a single Ni adatom at a close-packed step of V(110) by r2SCAN+rVV10 (remark: this method missed its lab check on metal adatoms; the adatom is metastable, as it's lower once it enters or rearranges the surface) → adsorption energy of the adatom attached to the step from the lower terrace, free-atom reference (negative = bound) -5.063 eV
ferroelectric orthorhombic HfO2, C_O-Ta_Hf pair, charge 0, spin 1/2, on the O site with 3 Hf at a mean 2.10 Å, about C1 symmetry, nucleus: C with 1 Ta at 1.96 Å and 2 Hf at 2.23 to 2.24 Å, part of the defect and with the most spin by DD-PBE0 on HSE06 geometries (remark: this charge is never the stable one; the electron may be partly the host's own) → A_iso(¹³C) 32.0 MHz, ¹³C anisotropic hyperfine parameter b (A∥ = a + 2b) 53.5 MHz, net spin within the atom's Voronoi cell 0.668 electrons
amorphous SiO2 with 4.1 OH/nm², band of the symmetric C-H stretch of CH2 bonded to C and N (the higher in wavenumber of 2 such; one mode per cell) at the reacting site before the step (O)2Hf(NEtMe)2* + H2O → (O)2Hf(NEtMe)(OH)* + HNEtMe (earlier: Hf(NEtMe)4 binds at O-H and loses NEtMe as HNEtMe, then the grafted group loses NEtMe as HNEtMe to another O-H), 1.5 nm² supercell by rev-vdW-DF2 (remark: not checked against measurements; one small patch, and a learned potential made the glass) → integrated IR absorption intensity per cell, polarised along the surface normal 4.2 km/mol
amorphous In-Ga-Zn oxide (In:Ga:Zn = 1:3:6), Ga atom (with a share of the trapped electrons; neighbours O at 1.86, 1.87 and 1.96 Å; nearest metal Zn at 2.46 Å; 1.39 Å from the defect) at an O vacancy (charge 0; the missing O was bonded to 1 Ga and 3 Zn; nearest metals Ga at 1.4 Å, Zn at 1.7 Å, Zn at 1.8 Å, Zn at 2.5 Å and Zn at 3.5 Å) by r2SCAN ΔSCF (remark: not checked against measurements; a learned potential made the glass) → gallium 2p core-level binding energy minus its mean value in the film without defects -0.76 eV
zinc blende ZnSe, P_Se defect, spin-polarized, total moment 0 μB at charge state +1 and 1 μB at charge state 0 by HSE06 (remark: one vibration describes it poorly; from an extrapolated curve; such values missed their lab check) → mean number of phonons emitted (Huang–Rhys factor) on relaxing in charge state +1 from the charge 0 geometry 31
amorphous La2Si2O7, one He atom by r2SCAN on r2SCAN+rVV10 geometries (remark: not checked against measurements; a learned potential made the glass) → E_sol (most stable site, vs. free gas, < 0 if bound, median of 5 cells) 0.08 eV
AlH2(CH3)* → AlH(CH3)* + H* on Al/Cu-terminated η2-CuAl(001) (axes b < c < a) by optB88-vdW//rev-vdW-DF2 (remark: the same calculation in rev-vdW-DF2 missed its lab check) → barrier height from the adsorbed reactant to the transition state 0.66 eV, energy of the activated complex relative to the reactant in the gas phase -1.57 eV
diamond (C), Sr_C defect, q = +1, S = 3/2, without phonon–carrier scattering, n_def = 1×10²⁰ cm⁻³ by r2SCAN + T-matrix and Boltzmann transport (remark: this method missed its lab check on dopants that give free carriers; leaves out scattering by the defect's spin or reorientation) → mean inverse phonon lifetime at 4 THz from the defect mass difference alone 2.5 ns⁻¹, mean inverse phonon lifetime at 6 THz from the defect mass difference alone 27 ns⁻¹, mean inverse phonon lifetime at 8 THz from the defect mass difference alone 380 ns⁻¹, mean inverse phonon lifetime at 12 THz from the defect mass difference alone 160 ns⁻¹, mean inverse phonon lifetime at 16 THz from the defect mass difference alone 67 ns⁻¹, mean inverse phonon lifetime at 24 THz from the defect mass difference alone 76 ns⁻¹